| Formula | Symmetry | Case | Theory | Remark | CBM depth below vacuum [eV] | measured |
|---|---|---|---|---|---|---|
| In2GaSb3 | Imm2 | (100)-oriented surface, 4.5 Å slab | r2SCAN | - | 3.8 | - |
| ordered Si0.5Ge0.5 | Imm2 | (010)-oriented surface, H-terminated 5.9 Å slab | PBE | - | 3.2 | - |
| ordered SnS0.5Se1.5 | Pm | two-dimensional crystal, 2 layers thick | LDA | doubtful | 5.6 | - |
| ordered Sn0.5Si0.5O2 | Cmmm | (010)-oriented surface, 13.0 Å slab | r2SCAN | - | 5.3 | - |
| BiSb3Te6 | - | sheet | PBEsol | - | 4.5 | - |
| antimony sulfide | Pnma | two-dimensional crystal, 2 layers thick | LDA | - | 4.5 | - |
| Sm2O2Te | I4/mmm | (101) surface, 3.8 Å film | r2SCAN | - | 3.6 | - |
| YAlN2 | R-3m | (11-20)-oriented surface, 8.0 Å slab | PBEsol | - | 2.4 | - |
| Hg2Zn3S5 | R3m | (11-20) surface, 3.9 Å film | rev-vdW-DF2 | - | 4.0 | - |
| Al2NP | P3m1 | (11-20)-oriented surface, 8.7 Å slab | PBE+D3(BJ) | - | 3.9 | - |
| SbAs | R3m | (11-20) surface, 8.1 Å film | AM05 | - | 4.4 | - |
| wurtzite CuCl | P63mc | (11-20) surface, 3.8 Å film | PBE | - | 3.3 | - |
| rubidium fluoride | - | (001) slab, t ≈ 11 Å, outermost Rb atoms replaced with Ag | PBEsol+D3(BJ) | - | 4.5 | - |
| ordered Ge0.5Si0.5O2 | Pmn2_1 | (100)-oriented surface, 7.0 Å slab | PBE+D3(BJ) | - | 6.0 | - |
| sodium thioarsenate | I-43m | (001)-oriented surface, 10.5 Å slab | LDA | - | 4.4 | - |
| InGaAlAs3 | Cm | (010) surface, 6.2 Å film | revPBE | - | 4.5 | - |
| Ga2AlAs3 | I-4m2 | (100)-oriented surface, 4.1 Å slab | LAK | - | 3.6 | - |
| ordered In0.5Ga0.5N | - | (11-20) slab, film thickness ~8 Å, plane indexed on the ordered lattice, Sb replacing the outermost In atoms | SCAN | - | 3.6 | - |
| silver perrhenate scheelite | - | (001)-oriented surface, 11.6 Å slab | PW91 | - | 5.0 | - |
| TlAlPAs | Pm | (010) surface, 18.7 Å film | LDA | - | 4.7 | - |
| calcium chloride | - | (001) slab, roughly 10 angstroms thick | PBEsol | - | 1.7 | - |
| chalcopyrite CuGaSe2 | I-42d | (110) surface, 4.0 Å film | PBE+D3(BJ) | - | 3.5 | CuGaSe2 (I-42d): electron affinity 4 eV |
| SrMg2N2 | P-3m1 | (11-20)-oriented surface, 5.5 Å slab | rSCAN | - | 3.0 | - |
| HgTe | F-43m | (110) surface, 4.7 Å film | PBE | - | 3.8 | HgTe (F-43m): electron affinity 5.5 eV |